- HfTa₃O₈ (space group P2/c): HSE06 (remark: doubtful: the cells may differ in a second way, such as a distortion that only some of them made, so their differences needn't come from the stated change) density of states within about 0.4 eV of the Fermi level 0.360 states/eV per atom
- GaZnMg (space group P6₃/mmc): r2SCAN+SOC density of states within about 0.2 eV of the Fermi level 0.295 states/eV per atom